When TaSeBr (C2/m) is calculated with PBEsol with the coupling to phonons, the electronic heat capacity coefficient γel is 3.55 mJ/(mol K²).